Calculations on a neutral As atom on N's site in H-covered AlN(0001)-2×2 with N adatoms (1.00 nm² cell) with r2SCAN+rVV10 (remark: includes a rearrangement of the surface) yield a mean length of the As atom's bonds to the host (in an adatom's place) of 2.52 Å, a mean length of the As atom's bonds to the host (in the second atomic layer) of 2.43 Å and a mean length of the As atom's bonds to the host (in the fourth atomic layer) of 2.42 Å.